{"compound": "ZrF4 (β polymorph), (-111) surface", "system": "reaction Zr(C2H5)2* + F* + Zn(C2H5)2(g) → Zr(C2H5)3* + ZnF(C2H5)(g) at a top Zr atom (originally bonded to 6 F), 1.80 nm² cell", "method": "rev-vdW-DF2//r2SCAN+rVV10", "remark": "not checked against measurements", "ΔE_rxn for the ligand-uptake step [eV]": 1.73}
{"compound": "fluorinated monoclinic HfO2(-111), with 18.3 F per nm²", "system": "reaction Hf* + F* + HNMe2(g) → Hf(NMe2)* + HF(g) at a top Hf atom (originally bonded to 6 F; already out on the surface, 6.3 Å from its lattice site), in a rebuilt form of the surface, 1.31 nm² cell", "method": "RPBE//r2SCAN+rVV10", "remark": "not checked against measurements; includes a rearrangement of the surface; the surface has many rebuilt forms, and lower ones may exist; the surface is metastable, as it has a lower form", "ΔE_rxn for the ligand-uptake step [eV]": 1.80}
{"compound": "GaF3(01-12) (5-fold-coordinated site)", "system": "reaction Ga* + F* + HBr(g) → GaBr* + HF(g) at a top Ga atom (originally bonded to 5 F), 2.01 nm² cell", "method": "RPBE//r2SCAN+rVV10", "remark": "not checked against measurements; a state may be metastable", "ΔE_rxn for the ligand-uptake step [eV]": 0.02}